Formula	Symmetry	Functional	Remark	Result
YZrRu	P-62m	r2SCAN meta-GGA	-	absorption cross section per unit volume of a small sphere in water from 400 to 700 nm 11 μm²/μm³; absorption cross section per unit volume of a small sphere in water from 700 to 1350 nm 5.2 μm²/μm³
Ni2Na2KO4	#14	r2SCAN+U	-	elastic shear modulus 27.8 GPa; elastic modulus (E) 72.4 GPa; lateral contraction ratio ν 0.30; ρ_calc 3.55 g/cm^3; bulk modulus (K) 55.8 GPa; elastic anisotropy (universal index) 2.2
TiDyGe	#129	r2SCAN meta-GGA	-	⟨ε2^inter⟩ (800–2500 nm) 18
Sr4AsPCl2	#10	r2SCAN+rVV10	-	formation energy per atom -1.98 eV per atom
C12H14ClN4O7Re	#2	r2SCAN+rVV10	-	magnitude of e²qQ/h at the Cl site 0.935 MHz; highest zero-field quadrupole resonance frequency of the Cl nuclei 0.480 MHz
PbZnYb	#186	r2SCAN meta-GGA	-	mean Bader charge on ytterbium atoms 1.30 e; mean Bader charge on zinc atoms -0.27 e; mean Bader charge on lead atoms -1.03 e
UTlSbO6	#74	r2SCAN meta-GGA	-	nearest-neighbour bond length d(Sb–O) 1.97 angstrom; nearest-neighbour bond length d(U–O) 2.06 angstrom; nearest-neighbour bond length d(Tl–O) 2.61 angstrom
AuMn2Se4	#227	r2SCAN meta-GGA	metallic, and in good metals electrons carry most of the heat	Pugh's ratio B/G 4.83; vl 3.67 km s⁻¹; sound velocity vT (shear mode) 1.48 km s⁻¹; mean sound speed 1.68 km s⁻¹; characteristic Debye temperature Θ 178 K; κL,min 0.47 W m-1 K-1